MgGa2Se2S2 (R-3m), start: r²SCAN, carriers: electrons; G₀W₀@r²SCAN, with spin-orbit coupling where it matters, averaged at 300 K, over all directions; average electron effective mass (G0W0) 0.18 m_0
Cd2ZnS3 (Cmc2_1, no. 36); r²SCAN+rVV10; average volume per atom 23.0 Å³ per atom
indium nitride (InN); r²SCAN; elastic shear modulus 57 GPa; elastic modulus 150 GPa
CdZnTeSe (R3m, no. 160); r²SCAN; computed energy band gap 1.17 eV
Gd4Mo4O11 (Pbam, no. 55); r²SCAN (remark: without scattering by spins); mean κ_lat at 300 K with no phonon–isotope scattering (r2SCAN phonon BTE) 6.70 W/m·K
K2NaMnO4 (Fddd); r²SCAN+U (remark: the magnetic order is undecided); maximum local magnetic moment 1.54 Bohr magnetons; magnetic polarization J 0.00 T; energy of the lowest non-ferromagnetic order relative to the ferromagnetic state 0.0 meV per magnetic atom
KPt4O8 (C2/m, no. 12); HSE; κ-weighted median phonon MFP (HSE06, BTE, 300 K) 48.7 nm; relative weight of the four-phonon channel in the scattering of phonons that carry heat, from HSE06-based Boltzmann transport at 300 K 16.9 %; increase in lattice thermal conductivity on isotopic purification at 300 K (HSE06) 1.35 %
CdAlBiTe (R3m); r²SCAN+rVV10; r2SCAN Boltzmann-transport lattice thermal conductivity κl along the best-conducting direction at 300 K 6.44 W/m·K
CrNi12Si3 (P4/mmm, no. 123); r²SCAN; average volume per atom 10.5 Å³ per atom
Pb4SnTeS4 (R3m); r²SCAN+rVV10; density 7.34 g/cm³; energy above the lowest-energy combination of other phases 28 meV/atom; energy of cohesion 3.65 eV atom⁻¹
FeOsSi2 (P21); r²SCAN; ΔHf -0.32 eV atom⁻¹
MgMo2O7 (Pa-3); r²SCAN+U; elastic shear modulus 22 GPa; elastic modulus 53 GPa
Ga2SiTe (I-42d, no. 122); Boltzmann equation in r²SCAN; ratio of coherence conductivity κc to total lattice thermal conductivity κL at 300 K (BTE with the r2SCAN functional) 0.96 %; κL,max/κL,min at 300 K (r2SCAN, BTE) 1.13; lattice thermal conductivity along the least conductive direction at 300 K (BTE, r2SCAN) 10.89 W/m·K; mean relative phonon linewidth at 300 K (BTE, r2SCAN) 0.58 %; average κL at 300 K (BTE, r2SCAN) 11.81 W/m·K; average lattice thermal conductivity at 300 K for a grain size of 20 nm (r2SCAN) 2.6 W/m·K
cubic perovskite barium zirconate; r²SCAN with independent particles and HSE06's gap; Vd 36.5; variation of the optical absorption onset with polarisation 0.00 eV; independent-particle electronic dielectric constant 4.14; theoretical maximum solar cell efficiency for a film 500 nm thick 0.0 %; α at λ = 589 nm 0.00 per μm; vs measured: electronic permittivity = 4
Li2ZnSnS4 (Pc, no. 7); r²SCAN+rVV10; κph,a (300 K, r2SCAN BTE) 8.56 W/m·K; b-axis κl at T = 300 K obtained by solving the BTE with the r²SCAN functional 7.48 W/m·K; lattice thermal conductivity along [001] at 300 K obtained by solving the BTE with r2SCAN force constants 7.62 W/m·K; MFP below which phonons contribute 50% of κ_lat at 300 K (r²SCAN, BTE) 111.2 nm; mean κ_lat at 300 K with no phonon–isotope scattering (r2SCAN phonon BTE) 7.85 W/m·K; four-phonon scattering fraction for heat-carrying modes at 300 K from the Boltzmann transport equation with r2SCAN 11.1 %
CuMg2InSe4 (Cm, no. 8); Boltzmann equation in r²SCAN+rVV10; ratio of coherence conductivity κc to total lattice thermal conductivity κL at 300 K (BTE with the r2SCAN functional) 2.35 %; κL,max/κL,min at 300 K (r2SCAN, BTE) 1.31; lattice thermal conductivity along the least conductive direction at 300 K (BTE, r2SCAN) 3.51 W/m·K; mean relative phonon linewidth at 300 K (BTE, r2SCAN) 2.31 %; average κL at 300 K (BTE, r2SCAN) 4.06 W/m·K
MgCdSe2 (Pmn2_1, no. 31), bands: hse06, direction: fastest, kelvin: 300, field: 100, length: 50, alpha: 0.2; ensemble Monte Carlo (on r²SCAN's valleys corrected by HSE06, with an input set by hand) (remark: with an input chosen by hand); maximum of the electron velocity–field curve 1.72 10⁷ cm/s; E-field to attain 90% of max. electron velocity 34 kV/cm; electron peak-velocity field 42 kV/cm; (v_peak − vd(2E_peak))/v_peak for electrons 36 %; electron drift velocity at 100 kV/cm 0.98 10⁷ cm/s; average carrier energy for electrons under a 100 kV/cm applied field 1.317 eV
C36 MgNi2 (P63/mmc); r²SCAN; elastic shear modulus 68 GPa; elastic modulus 176 GPa
magnesium hafnate (MgHfO3) (R3c, no. 161); Boltzmann equation in the hybrid HSE06; ratio of coherences' conductivity κC to total lattice thermal conductivity at 300 K (Boltzmann equation, HSE06) 2.41 %; κL,max/κL,min at 300 K (HSE06, BTE) 1.21; phonon thermal conductivity κph in the direction where it is lowest, from the Boltzmann equation with HSE06 at 300 K 10.94 W/m·K; mean fractional phonon linewidth ⟨Γ/ω⟩ at T = 300 K from HSE06 1.4 %; average lattice thermal conductivity at 300 K from the Boltzmann transport equation (HSE06) 11.69 W/m·K
InGeO3 (P-31m, no. 162); HSE; computed minimum direct band gap 3.01 eV
wurtz-kesterite Li2ZnSnSe4(010) surface; r²SCAN+rVV10; surface energy σ 0.39 J/m^2
Nb2Ni3Se8 (Pbam), (100) surface, no spin; r²SCAN; surface energy σ 0.22 J/m^2
thorium titanate (ThTi2O6) (C2/c, no. 15); HSE; computed minimum direct band gap 5.06 eV; bandgap calculated with spin–orbit coupling (SOC) 4.87 eV
beta-MgPd3 (Pm-3m); r²SCAN; ratio of the second-largest to the largest principal plasma energy 1; flat-surface absorptance averaged over the solar spectrum 32 %; visible light transmittance of a film 10 nm thick 26 %; −ε1/ε2 at 633 nm 0.30; reflectivity at 633 nm 57 %; polarization-dependent reflectance difference (633 nm) 0 points
W3Ge4 (I4/mmm); Ziman's formula (on r²SCAN's electron-phonon coupling, with PBEsol's spin-orbit correction); phonon-limited temperature coefficient of resistivity α (300 K) 0.369 % per K
Ba2CaCoCr2F14 (C2/c, no. 15); r²SCAN+U; density 4.58 g/cm³; energy above the lowest-energy combination of other phases -2 meV/atom
ZnInAlO4 (Cmcm, no. 63); HSE; computed minimum direct band gap 3.50 eV
Sc3SnN2 (P6_3/mmc, no. 194); r²SCAN; density 5.20 g/cm³; energy above the lowest-energy combination of other phases 6 meV/atom; energy of cohesion 5.83 eV atom⁻¹; D(EF) 0.21 per eV per atom
BaLaGa3O7 (Cmm2, no. 35); r²SCAN's bands fitted to HSE06's (with spin-orbit coupling); band-gap energy of the bands employed, from HSE06 with spin-orbit coupling (SOC) 5.10 eV
Ti4GeN3 (P6_3/mmc, no. 194); r²SCAN+DMFT at 600 K with no U on the anions, paramagnetic, from the conductivity under 0.5 eV; ħω_p (DMFT, σ(ω) integrated from 0 to 0.5 eV) 4.80 eV
wurtz-stannite Cu2MgSiSe4; AMSET without the carriers' screening of phonons (r²SCAN's bands fitted to HSE06's, with spin-orbit coupling); μp at 900 K from AMSET 7 cm²/Vs; AMSET power factor S²σ at optimal hole doping at 900 K 11.6 μW/(cm K²); AMSET thermopower at 900 K for 10¹⁹ cm⁻³ hole doping 481 μV K⁻¹; dimensionless figure of merit at 900 K, optimized over hole concentration, for an assumed phonon thermal conductivity 0.64; hole drift mobility along the second-best axis at T = 900 K from AMSET 5 cm²/Vs; inverse hole lifetime due to polar phonons in the impurity-free crystal at 900 K 191.1 per ps
Ag2CdSiTe3Se (Cm); HSE; computed energy band gap 1.14 eV